Simulation summary

* PrTiN$_2$ (Pmmn, no. 59): linear response in r2SCAN electron-phonon coupling λ 0.90
* Ag$_2$CdGeO$_4$ (Pmn2$_1$, no. 31): DFT-HSE06 theoretical least direct gap 1.45 eV